{"formula": "ordered PdGe0.25Si0.75", "sg": "No. 6", "case": "+3.6% (001) biaxial strain, out-of-plane dimension fixed", "xc": "PBEsol", "average nearest-neighbour interatomic distance [Å]": 2.478, "min. Ge–1NN distance [Å]": 2.542, "maximum distance from Ge to its first-shell neighbors [Å]": 2.961}
{"formula": "SnO2", "sg": "No. 5", "case": "+2% (001) biaxial strain, out-of-plane dimension fixed", "xc": "PET-OMAD-S (machine-learned potential)", "E_strain [meV atom⁻¹]": 2.883, "⟨σ_∥⟩ (tension positive) [GPa]": 0.867}
{"formula": "ordered In0.5Ga0.5N", "sg": "No. 115", "xc": "PBEsol", "V/N [Å3/atom]": 13.5}
{"formula": "ordered Ga0.5Al0.5N", "sg": "No. 123", "case": "+1.6% equibiaxial strain in (001)", "xc": "PBEsol", "remark": "without LO-TO splitting", "top zone-centre optical mode [cm^-1]": 660}
{"formula": "ordered InSe0.75S0.25", "sg": "No. 156", "xc": "PET-OMAD-S+D3(BJ) (machine-learned potential)", "V/N [Å3/atom]": 26.8}
{"formula": "tetragonal Mo5Si3", "case": "+4.5% (110) biaxial strain, out-of-plane dimension fixed", "xc": "r2SCAN", "mean density of states in a window of roughly ±0.4 eV centred on E_F [states/eV per atom]": 0.672}
{"formula": "NaHZnSiO4", "sg": "No. 19", "xc": "PBEsol", "conduction-band effective mass [m0]": 0.44}
{"formula": "Ga2TiO5", "sg": "C2/c", "case": "-0.8% uniaxial strain along [010]", "xc": "GFN1-xTB (tight binding)", "E_strain [meV atom⁻¹]": 0.412, "uniaxial stress (+ tensile, − compressive) [GPa]": -1.648}
{"formula": "ordered ZnS0.5Se0.5", "sg": "No. 156", "case": "under uniaxial strain of +1.5% in the [11-20] direction", "xc": "r2SCAN", "calculated minimum direct band gap [eV]": 1.949}
{"formula": "WTe2", "case": "ultrathin sheet, in-plane ε_xx = ε_yy = +1%", "xc": "LDA", "calculated band gap E_g [eV]": 1.09}
{"formula": "W2MoSi6", "sg": "C222", "case": "+0.5% uniaxial strain along [001]", "xc": "PBE", "maximum distance from Mo to its first-shell neighbors [Å]": 2.692, "average lateral strain [%]": -0.136}
{"formula": "ordered SnS0.5Se0.25Te0.25", "sg": "No. 47", "xc": "PBEsol", "enthalpy of formation [eV per atom]": -0.36}
{"formula": "CoAg4", "sg": "No. 2", "xc": "PBE", "calculated band gap E_g [eV]": 0.00}
{"formula": "ordered Hf0.5Zr0.25Ti0.25O2", "sg": "No. 25", "case": "under 4.5 GPa pressure", "xc": "PBEsol", "remark": "doubtful", "conduction-band effective mass [m0]": 2.05}
{"formula": "PtPb2", "sg": "No. 164", "case": "constrained to the PtSb2 lattice", "xc": "r²SCAN+rVV10", "calculated band gap E_g [eV]": 0.00}
{"formula": "Ba2Zr2N3F3", "sg": "No. 99", "case": "-1.5% equibiaxial strain in (001)", "xc": "PET-OMAD-S (machine-learned potential)", "E_strain [meV atom⁻¹]": 5.142, "⟨σ_∥⟩ (tension positive) [GPa]": -3.140}
{"formula": "ordered Mg0.5Zn0.5O", "sg": "No. 8", "case": "Cm ordering, 54% unlike pairs", "xc": "PBE", "V/N [Å3/atom]": 12.3}
{"formula": "CdZnS2", "sg": "P3m1", "case": "-2.4% uniaxial strain along [1-100]", "xc": "PBEsol", "average lateral strain [%]": 0.786}
{"formula": "CuCo2O4", "sg": "No. 160", "case": "under uniaxial strain of +3% in the [0001] direction", "xc": "MACE-MPA-0 (machine-learned potential)", "E_strain [meV atom⁻¹]": 4.780, "uniaxial stress (+ tensile, − compressive) [GPa]": 5.238}
{"formula": "ordered In0.25Ga0.75Se", "sg": "No. 156", "case": "under uniaxial strain of +2.4% in the [11-20] direction", "xc": "PBE+D3(BJ)", "V/N [Å3/atom]": 25.8}
{"formula": "ordered Hf0.875Zr0.125C", "sg": "No. 12", "case": "under 2.5 GPa pressure", "xc": "PBE", "mean density of states in a window of roughly ±0.4 eV centred on E_F [states/eV per atom]": 0.142}
{"formula": "Ru3Ni5Ge2Si2", "sg": "No. 156", "case": "+0.8% equibiaxial strain in (0001)", "xc": "MACE-MPA-0 (machine-learned potential)", "V/N [Å3/atom]": 12.3}
{"formula": "HfSnO4", "sg": "Cmmm", "case": "-0.75% biaxial strain in the (001) plane", "xc": "PBEsol", "E_strain [meV atom⁻¹]": 1.698, "⟨σ_∥⟩ (tension positive) [GPa]": -2.649}
{"formula": "ordered Ge0.5Si0.5O2", "sg": "No. 14", "xc": "PBE", "conduction-band effective mass [m0]": 0.34}